Calculated properties

According to r2SCAN+rVV10, Ba2MnAlS5 (Cmc21) has a mean combined spin moment of each Mn atom and the polarization it induces of 4 μB.
According to r2SCAN+rVV10, C12H20CuN12Na2O18 (P-1, No. 2) has a mean combined spin moment of each Cu atom and the polarization it induces of 1 μB.
According to r2SCAN meta-GGA, NiTb2BaO5 (Immm, No. 71) has a mean combined spin moment of each Ni atom and the polarization it induces of 1.91 μB.
According to r2SCAN meta-GGA, GeIrO4 (Cmmm, No. 65) has a mean combined spin moment of each Ir atom and the polarization it induces of 0.79 μB.
At the r2SCAN+U level, EuZnAsF (P4/nmm) shows a mean combined spin moment of each Eu atom and the polarization it induces of 6.99 μB.
According to r2SCAN+rVV10, salesite CuIO4H has a mean combined spin moment of each Cu atom and the polarization it induces of 1 μB.
According to r2SCAN+U, FeNaP2O7 (P21/c, No. 14) has a mean combined spin moment of each Fe atom and the polarization it induces of 5 μB.
At the r2SCAN+rVV10 level, CsBeCrSe3 (Cmcm) shows a mean combined spin moment of each Cr atom and the polarization it induces of 3 μB.
According to r2SCAN+U, Os3Eu2B5 (C2, No. 5) has a mean combined spin moment of each Eu atom and the polarization it induces of 7.07 μB.
At the r2SCAN meta-GGA level, FeYGe3 (I4mm, No. 107) shows a mean combined spin moment of each Fe atom and the polarization it induces of 0.62 μB.
According to r2SCAN meta-GGA, CrSc3Na4Se8 (R-3m, No. 166) has a mean combined spin moment of each Cr atom and the polarization it induces of 3 μB.
At the r2SCAN meta-GGA level, IrIn2O6 (P42/mnm, No. 136) shows a mean combined spin moment of each Ir atom and the polarization it induces of 1 μB.
According to r2SCAN+U, MnEu2Si2O7 (P-421m, No. 113) has a mean combined spin moment of each Eu atom and the polarization it induces of 6.99 μB and a mean combined spin moment of each Mn atom and the polarization it induces of 4.98 μB.
According to r2SCAN+U, WCr3Li2O8 (Cc, No. 9) has a mean combined spin moment of each W atom and the polarization it induces of 1 μB.
At the r2SCAN meta-GGA level, Fe2CaAsP (I4mm, No. 107) shows a mean combined spin moment of each Fe atom and the polarization it induces of 2.65 μB.
At the r2SCAN+U+rVV10 level, VCl3 (P-1, No. 2) shows a mean combined spin moment of each V atom and the polarization it induces of 2 μB.